We ran r2SCAN on HSE06 geometries on the vacancy-N pair (V_Ga–N_O) in monoclinic gallium oxide (charge -1, spin 1/2, on the Ga site with 4 O at a mean 1.84 Å and the O site with 3 Ga at a mean 1.87 Å, about C1 symmetry, nucleus: Ga with 5 O at 1.89 to 2.05 Å, 3.69 Å from the atom with the most spin) (remark: this charge is never the stable one) and found that its e²qQ/h for ⁶⁹Ga is 22.1 MHz and its net unpaired spin inside the atomic Voronoi polyhedron is 0.007 electrons. We ran HSE06 on the N-Al pair (N_i–Al_Ga) in wurtzite gallium nitride (charge 0, spin 1/2, about C1 symmetry, nucleus: Ga with 4 N at 1.91 to 1.95 Å, 5.38 Å from the atom with the most spin) and found that its e²qQ/h for ⁶⁹Ga is 6.41 MHz, its quadrupolar asymmetry parameter ηQ is 0.05, its net unpaired spin inside the atomic Voronoi polyhedron is 0.002 electrons, its net p-electron spin within the atom's projector augmented-wave sphere is 0.001 electrons and its Nd↑ − Nd↓ in the atom's PAW sphere is 0.001 electrons.